Computed values

When a hafnium atom occupying a nickel lattice site in orthorhombic Ni$_{2}$Si (dinickel silicide) in Pnma (most stable of the symmetry-inequivalent sites) is calculated with r2SCAN (remark: not checked against measurements), the solution energy of Hf relative to bulk Hf and bulk Ni is 0.89 eV.
When the reaction H(surface) + 1/2 Cl2(g) → Cl(surface) + 1/2 H2(g) on 4H-SiC(000$\bar{1}$) (top C atoms each bonded to one H) after replacing 6.1 H/nm² with Cl (A = 0.98 nm² per surface cell) is calculated with rev-vdW-DF2//r²SCAN+rVV10 (remark: r2SCAN+rVV10 missed its lab check on metals; on the hexagonally stacked one of this polytype's two terraces), the mean ΔE$_{rxn}$ from zero up to this coverage is -0.05 eV.
When an O atom (bonded to 1 In and 3 Zn; 3.88 Å from the defect) at an O vacancy (charge 0; the missing O was bonded to 3 In and 1 Zn; nearest metals In at 1.8 Å, In at 2.0 Å, Zn at 2.5 Å, In at 2.7 Å and In at 3.5 Å) in amorphous ternary oxide containing indium and zinc in a mole ratio of 1 to 3 is calculated with r2SCAN (remark: such values missed their lab check; a learned potential made the glass; it may ionize in a larger cell), the ¹⁷O quadrupolar coupling constant C_Q is 2.29 MHz and the η$_{Q}$ is 0.84.
We ran LDA on monoclinic (P21/c) HfO2 with La on 3.12% of the cation sites, Y on 3.12% of the cation sites and compensating vacancies on 1.56% of the O sites (stress-free, one quasi-random Hf30LaYO63 cell) (remark: not checked against measurements) and found that its mean high-frequency relative permittivity is 4.95.
When gaseous AlFCl (name: chlorofluoroaluminium) is calculated with binary-encounter-Bethe (BEB) theory on Hartree-Fock orbitals with an ωB97M-V threshold (remark: this method missed its lab check), the maximum total electron-impact ionization cross section is 6.66 Å².
When the gas-phase reaction TaCl4(O2CH) → TaCl4 + O2CH is calculated with a collision-limit estimate on CCSD(T)//PBE0-D3(BJ) (remark: not checked against measurements; a large T1 diagnostic; the program warned about an electronic state), the log10 of an upper bound on the high-pressure rate constant in s⁻¹ at 200 °C is -26.4, the log10 of an upper bound on the high-pressure rate constant in s⁻¹ at 300 °C is -18.4 and the log10 of an upper bound on the high-pressure rate constant in s⁻¹ at 400 °C is -12.8.
We ran HSE06 on r²SCAN geometries on a Ga atom (neighbours O at 1.84, 1.89 and 1.92 Å; H at 1.52 Å; nearest metal Zn at 2.87 Å; 1.52 Å from the defect) at an O vacancy holding two H (charge 0; as two H on metals; the missing O was bonded to 3 Ga; nearest metals Ga at 1.9 Å, Ga at 2.1 Å, Ga at 2.6 Å, Ga at 3.0 Å and Ga at 3.4 Å) in amorphous ternary oxide containing gallium and zinc in a mole ratio of 5 to 1 (remark: such values missed their lab check; a learned potential made the glass) and found that its ⁷¹Ga QCC (C_Q) is -29.3 MHz and its η$_{Q}$ is 0.52.
When a boron interstitial defect in rhombohedral ZnInGaO$_{4}$ (indium gallium zinc oxide) in R3m (ordered host, defect in charge state +3) is calculated with HSE06 (partly with r²SCAN force constants) + T-matrix (remark: not checked against measurements; the defect's scattering is probably a little low; a charged defect's resonance can depend on the cell's size; the real, disordered material conducts heat much less well), the frequency of the lowest phonon-scattering resonance, sharp or broad, determined from scattering phase shifts is 2.1 THz.